## In4As3Sb (Pmm2), Pb substituting for In (next to 4 As), 1 in 16
PBEsol results
computed E_LUMO − E_HOMO: 0.000 eV

## Al6Ge5 (R-3c, rhombohedral), cobalt-on-aluminum substitution (Co(Al)), 1 in 24
HSE06 results
computed E_LUMO − E_HOMO: 0.000 eV

## Pb6SnSSe6 (Cm)
PBEsol results
computed E_LUMO − E_HOMO: 0.017 eV

## antifluorite Mg2Ge (Fm-3m), Ti substituting for Mg, 1 in 32
DSH results
remark: doubtful
computed E_LUMO − E_HOMO: 0.185 eV

## SnPtS2Te2 (Pm), neutral Sn-on-S antisite (next to 1 Pt and 2 Sn), 24-atom cell
HSE06+D3(BJ) results
computed E_LUMO − E_HOMO: 0.000 eV

## PbO (P4/nmm, tetragonal), tantalum-on-lead substitution (Ta(Pb)), 12.5% Ta
HSE06 results
computed E_LUMO − E_HOMO: 0.000 eV

## TeOF2 (Pca21, orthorhombic), nitrogen-on-oxygen substitution (N(O)), 25% N
HSE06+D3(BJ) results
computed E_LUMO − E_HOMO: 1.940 eV
total spin moment m_s of the cell: 1 μ_B
max. atomic spin moment m_s: 0.732 μ_B

## CrTe2I (C2/m, monoclinic), neutral chromium vacancy (V(Cr)), 24-atom cell
HSE06+D3(BJ) results
remark: doubtful
computed E_LUMO − E_HOMO: 0.105 eV
total spin moment m_s of the cell: 12 μ_B
max. atomic spin moment m_s: 3.382 μ_B

## ZrSi3O8 (Cmmm, orthorhombic), neutral oxygen vacancy (V(O)) (next to 3 Si), 24-atom cell
PBE0 results
computed E_LUMO − E_HOMO: 2.979 eV

## Ga4GeSb2Se (I-42m, tetragonal), sulfur-on-antimony substitution (S(Sb)), 1 in 10
HSE06 results
computed E_LUMO − E_HOMO: 0.000 eV

## Cd3Hg2ZnTe6 (P1, triclinic), bismuth-on-tellurium substitution (Bi(Te)) (site 6 of 6), 1 in 18
WC results
computed E_LUMO − E_HOMO: 0.000 eV

## Ga4Al2N3P3 (P2, monoclinic), silicon-on-aluminum substitution (Si(Al)) (site 1 of 2), 1 in 8
HSE06 results
computed E_LUMO − E_HOMO: 0.000 eV

## ordered PbS0.75Se0.25 (P-1, triclinic), neutral selenium vacancy (V(Se)), 32-atom cell
vdW-DF3-opt2 results
computed E_LUMO − E_HOMO: 0.175 eV

## ordered Sn0.5Ge0.5Se (Cm, monoclinic), neutral selenium self-interstitial (Se(i)), 48-atom cell
vdW-DF3-opt1 results
computed E_LUMO − E_HOMO: 0.000 eV

## InAl5As6 (R3), neutral As vacancy (site 3 of 4), 24-atom cell
HSE06 results
computed E_LUMO − E_HOMO: 0.000 eV
max. atomic spin moment m_s: 0.081 μ_B

## Ga20PbN9P12 (Cm, monoclinic)
r2SCAN-L results
computed E_LUMO − E_HOMO: 0.000 eV

## Cs2TeCl4Br2 (I4/mmm, tetragonal), neutral cesium vacancy (V(Cs)), 36-atom cell
HSE06 results
computed E_LUMO − E_HOMO: 0.000 eV
max. atomic spin moment m_s: 0.053 μ_B

## Cd2Hg3Se3Te2 (Cm, monoclinic), phosphorus-on-selenium substitution (P(Se)) (site 3 of 3), 1 in 9
HSE06 results
computed E_LUMO − E_HOMO: 0.000 eV

## Hf4ZrSTe9, neutral hafnium vacancy (V(Hf)) (site 2 of 4) in a sheet, 30-atom cell
HSE06 results
computed E_LUMO − E_HOMO: 0.000 eV

## ilmenite-type ZnSnO3, gold-on-zinc substitution (Au(Zn)), 1 in 8
HSE06 results
computed E_LUMO − E_HOMO: 1.773 eV
total spin moment m_s of the cell: 1 μ_B
max. atomic spin moment m_s: 0.577 μ_B

## MgGeP2 (P-4m2, tetragonal), neutral magnesium vacancy (V(Mg)), 32-atom cell
optB88-vdW results
computed E_LUMO − E_HOMO: 0.000 eV

## Li5NBr2 (Immm), neutral Br interstitial, 40-atom cell
DSH results
computed E_LUMO − E_HOMO: 3.575 eV
total spin moment m_s of the cell: 1 μ_B
max. atomic spin moment m_s: 0.607 μ_B

## zinc-blende InN, chlorine-on-nitrogen substitution (Cl(N)), 1 in 16
HSE06 results
computed E_LUMO − E_HOMO: 0.000 eV

## SnSiGe2 (Pmc21)
LDA results
computed E_LUMO − E_HOMO: 0.000 eV